Computed values

A Ga atom (with a share of the trapped electrons; neighbours O at 1.92, 1.93 and 1.99 Å; nearest metal Zn at 2.52 Å; 1.44 Å from the defect) at an O vacancy (charge 0; the missing O was bonded to 1 In, 1 Ga and 1 Zn; nearest metals Ga at 1.4 Å, Zn at 1.6 Å, In at 2.4 Å, Ga at 3.1 Å and In at 3.4 Å) in amorphous In-Ga-Zn oxide (In:Ga:Zn = 1:3:2) was studied in LAK ΔSCF on r2SCAN geometries (remark: not checked against measurements; a learned potential made the glass), where its Ga 2p BE shift vs. mean Ga BE of the defect-free film equals -0.19 eV.

Within r2SCAN, Sb incorporated on the W sublattice in WO3 in P21/c (remark: this charge state isn't settled) is found to have a Sb local moment for q = +2 (PAW sphere) of -0.01 μ_B and a Sb local moment for q = 0 (PAW sphere) of -0.01 μ_B.

Within transition-state theory on rev-vdW-DF2//r2SCAN+rVV10, MoF6 adsorbed on a full inhibitor layer of butylphosphonic acid (bound by BuPO3H2 → PC4H10O3* + ½ H2; 5.6 per nm²), less one molecule per cell, on clean TiN(100) surface (1.78 nm² supercell, gas pressure 10 Pa) (remark: not checked against measurements; it binds more strongly between the inhibitors; the adsorbed precursor is ionized, so this holds only at about one per cell; with estimated vibrations) is found to have a log₁₀ of the equilibrium fractional surface coverage of the undissociated molecule at 400 °C, reactions excluded of -3.2.

Within HSE06 on r2SCAN+rVV10 geometries, polar orthorhombic (Pca21) Hf0.5Zr0.5O2 with Ge on 6.25% of the cation sites (ε = +1% (biaxial), (111) film, Hf15Zr15Ge2O64 SQS supercell, uniform P reversal, oxygen moving across the cation planes via a Pbcm structure) (remark: not checked against measurements) is found to have a barrier height for polarization switching of 213.1 meV per formula unit.

Within r2SCAN, V_OH defect (one H inside an O vacancy) in a-In-Ga-Zn-O with In:Ga:Zn = 1:3:6 (defect charge -1, H bridging Ga and Zn at 1.57 and 1.75 Å respectively, H to nearest O 2.31 Å) (remark: a learned potential made the glass; this method's wavenumbers just missed their lab check) is found to have an ω_max of H (harmonic) of 2054 cm⁻¹ and a net charge on H by Bader partitioning of -0.45 e.

the Σ7 (21-30)[0001] symmetric tilt grain boundary in hcp Ti was studied in r2SCAN (remark: not checked against measurements; r2SCAN puts another bulk phase lower; a lower structure may exist; may depend on the cell's size; the boundary is a wide layer), where its work of separation from the relaxed surface energies of the pristine crystal equals 3.61 J m-2.

Within transition-state theory on optB88-vdW//r2SCAN+rVV10, (cyclopentadienyl)tris(dimethylamido)hafnium adsorbed on a full inhibitor layer of hexanethiol (bound by HexSH + OH* → C6H13S* + H2O; 4.2 per nm²), less one molecule per cell, on amorphous HfO2 with 6.7 OH per nm² (1.19 nm² cell, gas at 10 Pa) (remark: not checked against measurements; one patch of a glass that a learned potential made; the reference layer relaxed to a lower form; with estimated vibrations) is found to have a log₁₀ of the equilibrium fractional surface coverage of the undissociated molecule at 250 °C, reactions excluded of -4.0.

Within r2SCAN+rVV10, Mg-doped polar orthorhombic HfO2 (Pca2₁) with Mg on 3.12% of cation sites and charge-compensating vacancies on 1.56% of O sites ((001) film, in-plane biaxial strain -3%, a single quasi-random Hf31MgO63 configuration, best (lowest) unconstrained path found for reversing P in 32 f.u.) (remark: not checked against measurements; the path passes a structure below both polar states) is found to have a barrier height for polarization switching of 27.5 meV per formula unit.

dissociative ionization of gaseous SiF2(NH2) by electron impact to give SiF2 + NH2⁺ + 2 e⁻ was studied in PBE0-D3(BJ)//ωB97X-D3(BJ) (remark: not checked against measurements), where its thermochemical onset at 0 K equals 13.75 eV.

Within HSE06 on r2SCAN+rVV10 geometries, a polar o-phase (Pca21) Hf0.5Zr0.5O2 (100) film with 6 layers of metal ions and vacuum on both sides (P ∥ c, alternating Hf/Zr planes, ε_biaxial = +1.5%, clean) (remark: not checked against measurements; it may have no barrier to the lower form; only metastable; the k-mesh can miss a band edge) is found to have an ionisation energy EI on the P+ side of 7.98 eV, an IP on the negative side of the polarization of 8.15 eV, a depth of the conduction band minimum below the vacuum level of the positive polar face of 3.03 eV, a χ (P⁻ surface) of 3.20 eV and a calculated electronic band gap (counting any surface states) of 4.95 eV.

the gas-phase reaction TaMe5 → TaMe4 + Me was studied in PBE0-D3(BJ), where its d_reactant(Ta-C), leaving ligand equals 2.164 Å, its total Wiberg-Mayer bond order to the dissociating ligand equals 0.89, its relaxed bond force constant k_relaxed for the bond that dissociates equals 193 N/m, its Bader charge of the leaving ligand in the reactant equals -0.47 e and its electronic bond dissociation energy without fragment relaxation equals 336 kJ/mol.

SnO2 (P42/mnm) with Nb on 6.25% of the Sn sites (1.7×10²¹ cm⁻³) (periodic array of neutral dopants, at the undoped r2SCAN lattice, no spin-orbit coupling) was studied in r2SCAN (remark: the same calculation in HSE06 missed its lab check; dopant states pin the Fermi level, so the carrier count is an estimate), where its calculated doping-induced band gap change between the host-like band edges equals 0.241 eV.

the gas-phase formation of MoH(O)2I and BH2I from MoO2I2 and BH3 via ligand exchange was studied in r2SCAN-D4//ωB97X-D3(BJ) (remark: not checked against measurements), where its heat of reaction ΔH at 298 K equals 64.0 kJ/mol.

Within B2GP-PLYP-D3(BJ)//ωB97X-D3(BJ), the gas-phase ion-pair formation e⁻ + InH2(NEt2) → InH2⁻ + NEt2⁺ (rearranged) + e⁻ (remark: not checked against measurements) is found to have a thermochemical onset at 0 K of 6.49 eV.

the gas-phase dissociation TaMe5⁺ (rearranged) → TaMe4 + CH3⁺ was studied in ωB97M-V//ωB97X-D3(BJ) (remark: not checked against measurements; a structure keeps a stray imaginary mode), where its 0 K dissociation energy equals 4.45 eV.

Within a collision-limit estimate on CCSD(T)//PBE0-D3(BJ), the gas-phase reaction WCl(OH)5 → W(OH)5 + Cl (remark: not checked against measurements) is found to have a log10 k∞ (s⁻¹), upper bound, 200 °C of -12.8, a log10 k∞ (s⁻¹), upper bound, 300 °C of -7.6 and a log10 k∞ (s⁻¹), upper bound, 400 °C of -4.0.

tetragonal (P42/nmc) HfO2 with Mg on 6.25% of the cation sites and compensating vacancies on 3.12% of the O sites (clamped to the polar phase's (001) plane at 0% biaxial strain, in its own lowest orientation, one quasi-random Hf30Mg2O62 cell) was studied in r2SCAN+rVV10 (remark: the tetragonal cell is distorted, and is tetragonal only on average), where its Bader charge of Mg (average) equals 1.77 e, its Bader charge of Hf (average) equals 2.73 e and its Bader charge of O (average) equals -1.38 e.

the reaction Co(iPr-amd)2* → Co(iPr-amd)* + iPr-amd* on Al/Co-terminated CoAl(110) (iPr-amd: N,N'-diisopropylacetamidinate) was studied in harmonic transition-state theory on RPBE//rev-vdW-DF2 (remark: the program warned about an electronic state; the saddle has no imaginary mode on a rigid slab; may be bound too weakly, as this method favours another spin; DFT didn't follow the whole path; the reactant is unbound in this method, so this means little), where its decadic logarithm of the forward rate coefficient in s⁻¹ at 200 °C equals -4.3, its decadic logarithm of the forward rate coefficient in s⁻¹ at 300 °C equals -1.8 and its decadic logarithm of the forward rate coefficient in s⁻¹ at 400 °C equals 0.0.

the aqueous species AsO4³⁻ (tetrahedral coordination, spin singlet) was studied in ωB97M-V/SMD//B3LYP-D4 with 12 explicit outer waters, where its average combined charge of the outer solvating waters in the intrinsic atomic orbital scheme equals -1.03 e.

Sb incorporated on the Se sublattice in cristobalite-like GeSe2 in I-42d was studied in r2SCAN+rVV10, where its unpaired electron count at charge +1 equals 0.0, its unpaired electron count at charge 0 equals 1, its unpaired electron count at charge -1 equals 0.0 and its Sb local moment for q = 0 (PAW sphere) equals 0.32 μ_B.

A pair of substitutional molybdenum (replacing copper) and interstitial boron atoms in Cu in Fm-3m (108-atom host supercell) was studied in r2SCAN (remark: not checked against measurements; the lone B has another site of nearly the same energy; only an order of magnitude, with no vibrational entropy), where its log₁₀ K_pair at 100 °C (dilute-limit equilibrium ratio of pair concentration to the product of isolated-solute concentrations, all per host atom) equals 9.5 and its log₁₀ K_pair at 400 °C (dilute-limit equilibrium ratio of pair concentration to the product of isolated-solute concentrations, all per host atom) equals 5.7.

Within RPBE ΔSCF on r2SCAN+rVV10 geometries, a Ru atom (bonded to 10 C) of intact adsorbed RuCp2 on Ru(0001)-p(2×2)-O (θ = 1/4, hcp sites) (adsorbed at a surface density of 0.99 × 10¹⁴ per cm²) (remark: its lab check passed, but had no case like this; less sure for a transition metal in a compound) is found to have a binding energy of the Ru 3d5/2 photoemission line (zero at the Fermi level, calibrated using one measured line) of 280.21 eV and a ΔEB(Ru 3d5/2) relative to the substrate line of 0.21 eV.

a (100) slab in vacuum with 6 cation layers cleaved from bulk θ-Al2O3 (space group C2/m) (hkl for a 11.8 × 2.9 × 5.6 Å cell, 2×1 in-plane cell, +5 H2O per face per 33 Å²) was studied in r2SCAN+rVV10 (remark: not checked against measurements; some molecules are loosely bound and turn easily; sensitive to the arrangement of H; the k-mesh can miss a band edge), where its electron affinity from the bulk band edge for the surface with the higher vacuum level equals -0.79 eV and its electron affinity (EA) based on the bulk conduction band edge, on the side where the vacuum level is lower equals -0.82 eV.

Er-doped polar orthorhombic ZrO2 (Pca2₁) with Er on 6.25% of cation sites and charge-compensating vacancies on 1.56% of O sites (0 GPa, one Zr30Er2O63 quasirandom supercell, spatially uniform +P to −P switching, cross-plane oxygen motion through Pbcm) was studied in r2SCAN+rVV10 (remark: 4f levels left out), where its V‡ per cation site equals 33.41 Å^3 and its calculated electronic band gap (at the transition state) equals 3.55 eV.

thermal ALD of Rh on Rh(211) using Rh(C2H4)2(acac) and H2 (doses: 10 Pa for 2 s then 100 Pa for 10 s, with 5 s purges, acac: acetylacetonate) was studied in a mean-field microkinetic model on optB88-vdW//rev-vdW-DF2 (worse than guessing on published processes) (remark: this model missed its lab check; every site acts as a step edge in the model; the model has no sink for the precursor's carbon, so any that stays limits growth; saturation is unsure, as dense layers rebuild the surface; no growth of Rh, with solid C favoured; that may be false, as this functional puts deposition too far uphill), where its net growth per cycle (GPC) of Rh at 100 °C equals 0.11 atoms/nm².

Within r2SCAN with semicore states, an O atom (bonded to 4 In at 2.12 to 2.24 Å) in indium zinc oxide (amorphous, 2 In per 1 Zn) (defect-free, melt-quenched sample 2) (remark: such values missed their lab check; a learned potential made the glass) is found to have a ¹⁷O quadrupole coupling constant (C_Q) of -1.83 MHz.

P21/c ZrO2 with 9.38% of the cations replaced by Be, charge-balanced by O vacancies at 4.69% site concentration (zero stress, one Zr29Be3O61 special quasirandom structure (SQS)) was studied in r2SCAN+rVV10, where its CN_eff(Be) equals 3.0, its average first-shell bond length of Be equals 1.553 Å, its CN_eff(Zr) equals 6.5, its average first-shell bond length of Zr equals 2.132 Å, its CN_eff(O) equals 3.0 and its average first-shell bond length of O equals 2.050 Å.

Within rev-vdW-DF2, surface-bound SiBr2I2 on silicon-terminated Mo3Si(110) is found to have a ΔE_ZPE upon adsorption of 0 eV, a Bader charge on the adsorbate (net) of -0.66 e, a Δφ on adsorption at 1.35 nm² per adsorbate of 0.30 eV and a maximum harmonic vibrational wavenumber of the adsorbate of 406 cm⁻¹.

the reaction MoO2Cl2* + B* → MoO2Cl* + BCl* on the Mo(321) surface was studied in harmonic transition-state theory on optB88-vdW//rev-vdW-DF2 (remark: the same calculation in rev-vdW-DF2 missed its lab check on barriers; only an estimate, as no saddle converged), where its lg(kf/s⁻¹) at 200 °C, site-normalised, unit coverages equals 0.6, its lg(kf/s⁻¹) at 300 °C, site-normalised, unit coverages equals 2.9, its lg(kf/s⁻¹) at 400 °C, site-normalised, unit coverages equals 4.5 and its log₁₀(k_−1/s⁻¹), reverse step, per site with θ = 1 for each reacting adsorbate, T = 300 °C equals 3.5.

a pseudomorphic Ag film on Pd(111) was studied in rev-vdW-DF2 (remark: the same calculation in r2SCAN+rVV10 missed its lab check on wetting), where its film growth energy per atom for ML 1 with unstrained bulk metal as the reference (negative sign = wetting) equals -0.29 eV, its layer 2 addition energy per atom, relative to the equilibrium bulk metal equals 0.01 eV, its layer 3 addition energy per atom, relative to the equilibrium bulk metal equals 0.07 eV, its change in surface energy on adding the first monolayer, relative to the bulk metal equals -0.69 J m-2, its Eb per atom at 1 ML vs. free atoms (positive = bound) equals 3.05 eV and its subsurface burial energy of the first monolayer, per atom (negative if burial is favored) equals 0.14 eV.

Within B2GP-PLYP-D3(BJ)//ωB97X-D3(BJ), the gas-phase dissociation GaHEt2 → GaEt2 + H (remark: not checked against measurements) is found to have a bond dissociation energy at 0 K of 3.32 eV.

Zn at a substitutional site complexed with Ge at a substitutional site in Si (charge +1, spin 3/2, about C3v symmetry, nucleus: Si with 3 Si at 2.35 to 2.36 Å and 1 Ge at 2.39 Å, 3.95 Å from the atom with the most spin, mean of 3 alike) was studied in r2SCAN on HSE06 geometries (remark: the ground state is unsure; probably depends on the cell's size; sensitive to the k-mesh; the isotropic part lacks core polarization), where its ²⁹Si a_iso equals -1.77 MHz and its silicon-29 dipolar hyperfine coupling constant (A∥ − A_iso)/2 equals -1.44 MHz.